Task: estimate the HSE06 on r²SCAN geometries result for an O atom (bonded to 1 Ga and 2 Zn; 2.80 Å from the defect) at an O vacancy (charge 0; the missing O was bonded to 2 Ga and 1 Zn; nearest metals Ga at 1.5 Å, Ga at 1.6 Å, Zn at 3.3 Å, Ga at 3.3 Å and Ga at 3.5 Å) in a-GaZnO (Ga:Zn = 2:1) (remark: such values missed their lab check; a learned potential made the glass).
Answer: ¹⁷O quadrupole coupling C_Q (eQV_zz/h) 4.84 MHz

Q: What does HSE06 give for Te on P's site in In4AsP3 (P-43m) (an ordered alloy)?
A: The minimum Te–In interatomic distance in charge state +1 is 2.84 Å and the Δr(Te) from the lattice site, q = +1 is 0.01 Å.

Q: What does LDA give for polar orthorhombic (Pca21) Hf0.5Zr0.5O2 with Ti on 12.5% of the cation sites ((111) film at +2% biaxial strain, one quasi-random Hf14Zr14Ti4O64 cell, uniform polarization reversal through the tetragonal structure) (remark: the same calculation in r2SCAN+rVV10 missed its lab check; real films switch at far lower fields)?
A: The intrinsic coercive field for forward switching, from the steepest slope of the energy path is 9.6 MV/cm and the ideal coercive field from the steepest point of the switching energy profile, backward is 9.3 MV/cm.

Task: estimate the harmonic transition-state theory on rev-vdW-DF2 result for (CH3)3CNH2* → CH3C(CH2)(CH3)NH2* + H* on acac-precovered Ir(111) (3.1 acac/nm²) (1.61 nm² cell, acac: acetylacetonate) (remark: this method missed its lab check on clean surfaces' barriers; the layer rearranges into a higher form than its reference, and a lower one may exist; the layer has a lower arrangement that the search missed; the search may have missed a lower arrangement of the layer; may be too fast, as any rise to the separated fragments isn't counted).
Answer: lg(k_fwd/s⁻¹) at 200 °C 7.1, lg(k_fwd/s⁻¹) at 300 °C 8.1 and lg(k_fwd/s⁻¹) at 400 °C 8.8

Q: What does r²SCAN on HSE06 geometries give for Mg on Si's site next to Si on C's site in 4H-SiC (P63mc) (4H polytype, charge +3, spin 1/2, on the quasi-cubic site of C and the quasi-cubic site of Si, about Cs symmetry, nucleus: Si with 4 C at 1.86 to 1.89 Å, 2.86 Å from the atom with the most spin, mean of 3 alike) (remark: the isotropic part lacks core polarization)?
A: The isotropic ²⁹Si hyperfine parameter A_iso is -22.4 MHz and the ²⁹Si anisotropic HFCC A_aniso (A∥ = A_iso + 2A_aniso) is -2.09 MHz.

Q: What does r²SCAN+rVV10//rev-vdW-DF2 give for the reaction WBr5* + B* → WBr4* + BBr* on the W(110) surface (remark: the same calculation in rev-vdW-DF2 missed its lab check; close to its periodic image, so may depend on the cell's size; the path's real top is probably higher; only an estimate, as no saddle converged; further bonds break past the saddle)?
A: The activation energy E_a (reference: reactants adsorbed separately) is 0.53 eV.

Task: estimate the PBEsol result for monoclinic (P21/c) ZrO2 with Eu on 6.25% of the cation sites and compensating vacancies on 1.56% of the O sites (stress-free, one quasi-random Zr30Eu2O63 cell) (remark: not checked against measurements).
Answer: total energy relative to the ferroelectric orthorhombic phase (Pca21) -39.3 meV per formula unit

Task: estimate the r2SCAN result for an unsupported (111) film with a thickness of 0.87 nm, made of TiSi2 (Fddd, #70) (cell setting a shortest and c longest, 14 layers thick, Si termination top and bottom with the cut 0.28 Å above the next Si layer, ordered adsorbed N at 4.4 nm⁻² on the top side only).
Answer: Fermi-level DOS normalized per conductor atom 0.472 states/(eV atom)